DFT results

## Al3SbAs2 in P63mc
r²SCAN+rVV10 results
cell volume per atom: 24.8 Å³/atom

## CaY2Be2P4ON10 in #35
r²SCAN results
cell volume per atom: 10.8 Å³/atom

## Ga2HfSe4 in #160
r²SCAN results
cell volume per atom: 26.0 Å³/atom

## Sr2ZrTaO6 in P21/c
r²SCAN results
cell volume per atom: 13.5 Å³/atom

## Li3BiNi2O6 in #70
r²SCAN+U results
cell volume per atom: 9.8 Å³/atom

## Ba3O2Te in Cmcm
r²SCAN+rVV10 results
cell volume per atom: 31.2 Å³/atom

## HgCd2 in P-3m1
r²SCAN+rVV10 results
cell volume per atom: 22.0 Å³/atom

## LiLaPd6B in #216
GGA-PBEsol results
cell volume per atom: 15.3 Å³/atom

## CsSc8Te10 in #25
r²SCAN results
cell volume per atom: 31.3 Å³/atom

## GaZr4N4 in #99
r²SCAN results
cell volume per atom: 13.2 Å³/atom

## La6SnTe7 in #146
r²SCAN+rVV10 results
cell volume per atom: 32.3 Å³/atom

## Ru2MnIn in I4/mmm
r²SCAN results
cell volume per atom: 15.9 Å³/atom

## HfGe4O10 in Pnnm
r²SCAN results
cell volume per atom: 9.9 Å³/atom

## Li2GaBS4 in Pc
HSE results
cell volume per atom: 17.4 Å³/atom

## Ti4C3As in P63/mmc
r²SCAN results
cell volume per atom: 11.7 Å³/atom

## TaVMo4 in #65
r²SCAN results
cell volume per atom: 15.6 Å³/atom